hybrid DFT (HSE06) run on zinc-blende SiGe (F-43m), interstitial vanadium (V, which isn't a vacancy), an ordered alloy, net spin 4 μB at charge +1 and 3 μB at charge 0, in a metastable form at charge 0 (remark: a lower electronic state was found; one charge would lose its carrier to a band) finished: generalised configuration coordinate offset ΔQ between the +1 and 0 charge states = 0.79 amu^½ Å, largest shift in atomic position between the relaxed +1 and 0 charge states = 0.04 Å
ωB97M-V//ωB97X-D3(BJ) run on bond scission in a free W(CO)5(N2) molecule to form W(CO)4(N2) and CO (remark: not checked against measurements) finished: BDE at 0 K = 1.83 eV
DFT (LDA) run on a (100) superlattice of rutile TiO2 and SiO2, 3 and 1 cation planes in turn, stress-free, space group P2/m, the ideal rutile cell's axes (remark: the same calculation in PBEsol on the r2SCAN+rVV10 structure missed its lab check) finished: high-frequency dielectric constant along a = 6.13, ε_∞ along b = 6.17, ε^∞_cc = 7.77
DFT (r2SCAN) run on amorphous indium zinc oxide with an atomic In:Zn ratio of 2:1, O atom (bonded to 3 In and 1 Zn; 3.36 Å from the defect) at an O vacancy (charge +2; the missing O was bonded to 3 In and 1 Zn; nearest metals Zn at 1.9 Å, In at 2.1 Å, In at 2.4 Å, In at 2.9 Å and In at 3.3 Å) (remark: such values missed their lab check; a learned potential made the glass; includes a lasting rearrangement of the glass) finished: NQCC C_Q for ¹⁷O = 2.41 MHz, quadrupolar asymmetry parameter η_Q = 0.59
r2SCAN-D4//ωB97X-D3(BJ) run on gas-phase dissociative ionization e⁻ + Nb(O)Me2 → NbMe2 + O⁺ + 2 e⁻ (remark: not checked against measurements) finished: thermodynamic threshold (T = 0 K) = 21.53 eV
HSE06 on r2SCAN geometries run on amorphous indium zinc oxide with an atomic In:Zn ratio of 1:2, In atom (bonded to 5 O; to 6 O without the defect; 2.52 Å from the defect) at interstitial H (charge +1; as a hydroxyl; nearest metals Zn at 2.5 Å, In at 2.5 Å, In at 2.7 Å, In at 2.7 Å and In at 2.8 Å) (remark: such values missed their lab check, which had only other elements; a learned potential made the glass) finished: quadrupole coupling constant C_Q of ¹¹⁵In = 155 MHz
CCSD(T)//ωB97X-D3(BJ) run on gaseous AlH2Me, name: dihydrido(methyl)aluminium (remark: not checked against measurements) finished: AEA = 0.18 eV, anion vertical detachment energy = 0.81 eV
ωB97M-V//ωB97X-D3(BJ) run on gaseous FeCpH(CO)2, name: dicarbonyl(cyclopentadienyl)hydridoiron finished: energy change on structural relaxation of the cation after vertical ionization = -0.46 eV
HSE06 on r2SCAN geometries run on amorphous indium zinc oxide with an atomic In:Zn ratio of 1:5, In atom (bonded to 5 O and 1 H; to 5 O without the defect; 2.07 Å from the defect) at interstitial H (charge -1; as H on metal; nearest metals Zn at 1.6 Å, In at 2.1 Å, Zn at 2.6 Å, Zn at 3.2 Å and Zn at 3.2 Å) (remark: such values missed their lab check, which had only other elements; a learned potential made the glass; usually not the lowest form at this charge) finished: quadrupole coupling constant C_Q of ¹¹⁵In = -125 MHz
r2SCAN+rVV10 run on hydroxyl-terminated α-Al2O3(0001), 15.3 bridging OH per nm², reaction O-H* + TiCl4 → O-TiCl3* + HCl (first ligand exchange), 1.37 nm² surface cell (remark: this method missed its lab check on barriers) finished: activation energy referenced to an intermediate = 0.64 eV, TS energy vs. separated reactants = -0.79 eV, reverse barrier from an intermediate = 0.68 eV, maximum uphill energy along the full pathway through desorption, from any state to any later one = 1.19 eV
DFT (r2SCAN) run on amorphous InGaZnO4, Ga atom (bonded to 4 O; 3.76 Å from the defect) at an O vacancy holding one H (charge -1; as H on metal; the missing O was bonded to 1 In and 3 Zn; nearest metals Zn at 1.7 Å, Zn at 1.9 Å, Zn at 2.6 Å, In at 3.1 Å and Ga at 3.3 Å) (remark: not checked against measurements; a learned potential made the glass; metals trap two of the electrons, and in HSE06 such forms are almost never as stable as charge +1; without the cell's charged background, about 0.2 eV higher per unit of positive charge; with the core hole its sign may differ) finished: ΔE_B(Ga 1s, initial state) with respect to the pristine-film Ga average = -0.27 eV, initial-state ΔBE(Ga 1s) vs. the same atom without the defect = -0.16 eV
HSE06 on r2SCAN geometries run on amorphous indium gallium oxide with an atomic In:Ga ratio of 1:2, In atom (bonded to 5 O; 2.80 Å from the defect) at interstitial H (charge -1; as a hydroxyl; nearest metals In at 2.4 Å, In at 2.7 Å, In at 2.7 Å, In at 2.8 Å and In at 3.0 Å) (remark: such values missed their lab check, which had only other elements; a learned potential made the glass; it may ionize in a larger cell; metals trap two of the electrons, and in HSE06 such forms are almost never as stable as charge +1; includes a lasting rearrangement of the glass) finished: quadrupole coupling constant C_Q of ¹¹⁵In = -153 MHz
RPBE on r2SCAN geometries run on Sn_i in amorphous Ta50N32O18, geometry-optimized from the largest cavities, site average (remark: the same calculation in r2SCAN missed its lab check; a learned potential made the glass; some hops end in hardly any well; single hops understate the barrier to diffusion) finished: lowest barrier for a single hop = 1.71 eV, solution energy at the saddle point of the lowest-barrier hop, relative to bulk Sn = 3.54 eV
optB88-vdW//r2SCAN+rVV10 run on amorphous SiO2 with 4.1 OH/nm², reaction BuPO3H2 → O2P(OH)Bu* + H* (by O-H scission, opening one of the surface's Si-O bonds; BuPO3H2 = butylphosphonic acid), 1.45 nm² supercell (remark: r2SCAN+rVV10 missed its lab check on barriers; an unconfirmed saddle; one patch of a glass that a learned potential made; the slab has a lower form) finished: energy barrier with respect to the adsorbed state = 0.41 eV, apparent activation energy relative to the separated reactants = -1.33 eV
TASK on r2SCAN geometries run on GaAs:C (F-43m, N_C = 3.4×10²⁰ cm⁻³, 1.56% of As sites), neutral dopants in a periodic supercell, undoped r2SCAN lattice parameters, without SOC (remark: not checked against measurements) finished: calculated host E_g without dopants = 1.543 eV
B3LYP-D4/C-PCM run on first transition state in the aqueous cleavage of the Si-Si bond of SiH2F-SiH3 (a cluster model of silicon) by HF, 3 further explicit waters, etchant at 1 mol/L, associative path; at this point: Si-F forms finished: Si–Si_LG distance (LG: leaving group) = 2.345 Å, absolute value of the imaginary frequency = 67 cm⁻¹, interatomic distance r(Si-F) for the developing bond = 2.412 Å, angle between the forming bond and the leaving-group bond = 77 °
transition-state theory on optB88-vdW//r2SCAN+rVV10 run on amorphous HfO2 with 6.7 OH/nm², reaction O-H* + MoO2Cl2 → O-MoO2Cl* + HCl at a full inhibitor layer of butanethiol (bound by BuSH + OH* → C4H9S* + H2O; 3.3 per nm²), 1.19 nm² supercell, gas pressure 10 Pa (remark: not checked against measurements; from a constrained structure, not a true saddle; one patch of a glass that a learned potential made; the top may be a constrained point on the way into the layer; with estimated vibrations) finished: log10 of the forward rate constant from the adsorbed state (s⁻¹) at 400 °C = 5.7
DFT (r2SCAN) run on cubic Ni3Si (nickel silicide) (No. 221), interstitial boron diffusion, B in 4-fold Ni coordination at the rate-determining saddle point for three-dimensional diffusion finished: Bader charge on B = 0.01 e, B Bader volume = 6.5 Å3
ωB97X-D3(BJ) run on gaseous InCl3 finished: dipole moment = 0.01 D
RPBE//rev-vdW-DF2 run on reaction Al(CH3)(Cp)* → Al(Cp)* + CH3* on Al-terminated Al3Ta(110) finished: E_a from the adsorbed reactant = 0.48 eV
PW6B95-D3(BJ)//ωB97X-D3(BJ) (ωB97X-V for some structures) run on gas-phase oxidative addition Ru(PhEt) + CH3OH → RuH(CH3O)(PhEt), PhEt: ethylbenzene (remark: the same calculation in ωB97M-V missed its lab check on transition metals' reaction enthalpies) finished: H(products) − H(reactants) at 298 K = -152.3 kJ mol⁻¹
r2SCAN+rVV10 run on wurtzite MgO with 2 Be for Mg in 16 formula units, one quasi-random cell, stress-free, space group P2/m (remark: not checked against measurements; the wurtzite cell's phonons weren't tested) finished: average Mg bond length = 2.021 Å, effective coordination number (ECoN) of Mg = 4.8, average Be bond length = 1.714 Å, effective coordination number (ECoN) of Be = 3.8
ωB97M-V//ωB97X-D3(BJ) run on gas-phase dissociation TaCl4(NEtMe)⁻ → TaCl3(NEtMe)⁻ + Cl (remark: not checked against measurements; a ground state's spin is unsure; spin-contaminated) finished: 0 K dissociation energy = 4.69 eV
r2SCAN with half a core hole run on a-InGaZnO (In:Ga:Zn = 2:2:1), mean spectrum of 8 random O atoms, melt-quench model no. 2, without defects, 1 eV smearing, energy calibration from the experimental ZnO peak position (remark: not checked against measurements; a learned potential made the glass) finished: height of the only peak in the O K-edge absorption cross-section = 1.01 Mb
r2SCAN+rVV10 run on one Rh atom on a free-standing 1H-MoTe2 monolayer with a top-bottom Te vacancy pair at the closest possible separation, as-landed position, N_sheet = 61 with PBC finished: top filled electronic level, measured from the vacuum level on the side where the atom sits = -4.86 eV, lowest unoccupied eigenvalue aligned to the electrostatic vacuum potential on the atom's side = -4.24 eV
ωB97M-V//ωB97X-D3(BJ) run on the gas-phase dissociation Hf(CH2SiMe3)Cl3⁻ → Hf(CH2SiMe3)Cl2⁻ + Cl (remark: not checked against measurements) finished: 0 K dissociation energy = 5.15 eV
binary-encounter-Bethe (BEB) theory on Hartree-Fock orbitals with an ωB97M-V threshold run on gaseous Si(OEt)4, name: tetraethoxysilane (TEOS) (remark: not checked against measurements) finished: electron-impact ionisation rate coefficient for Maxwellian electrons at kT = 2 eV = 3.4e-16 m³/s, electron-impact ionisation rate coefficient for Maxwellian electrons at kT = 3 eV = 3.5e-15 m³/s, electron-impact ionisation rate coefficient for Maxwellian electrons at kT = 5 eV = 2.8e-14 m³/s, electron-impact ionisation rate coefficient for Maxwellian electrons at kT = 10 eV = 1.7e-13 m³/s
harmonic transition-state theory on r2SCAN+rVV10//rev-vdW-DF2 run on CCHCHCHC* decomposition to CHCHC* + CHC* on an Al-terminated γ-TiAl(110) slab (remark: the same calculation in rev-vdW-DF2 missed its lab check on barriers; a much lower path may exist; the slab's lower magnetic state isn't used) finished: lg(k_fwd/s⁻¹) at 200 °C = -3.0, lg(k_fwd/s⁻¹) at 300 °C = -0.3, lg(k_fwd/s⁻¹) at 400 °C = 1.6, log10 of the reverse reaction rate per site in s⁻¹ at unit coverages and 300 °C = 3.0
r2SCAN-D4//ωB97X-D3(BJ) run on gas-phase dissociative ionization e⁻ + SnH3(NMe2) → SnH2(NMe2)⁺ + H + 2 e⁻ (remark: not checked against measurements) finished: thermodynamic threshold (T = 0 K) = 9.54 eV
ωB97M(2)//PBE0-D3(BJ) run on the gas-phase reaction AlMe2(iPr) → AlHMe2 + propene (remark: not checked against measurements) finished: molar enthalpy of reaction, Δ_rH_m, at 298 K = 99.3 kJ mol⁻¹
rev-vdW-DF2//r2SCAN+rVV10 run on amorphous Si3N4 with 4.3 NH2 and 4.3 NH per nm², Hf(NO3)4 adsorbed on a full inhibitor layer of acetic acid (bound by AcOH + NH2* → C2H3O2* + NH3; 4.3 per nm²), less one molecule per cell,, 1.16 nm² cell (remark: not checked against measurements; one patch of a glass that a learned potential made; the slab has a lower form) finished: adsorption energy of the intact molecule, negative when bound = -1.07 eV
DFT (PBEsol) run on Al3Nb (I4/mmm), Al on Nb's site paired with one Nb vacancy, D022 structure (remark: not checked against measurements) finished: E_b (energy released on pairing) for Nb vacancy and Al on Nb's site = 0.13 eV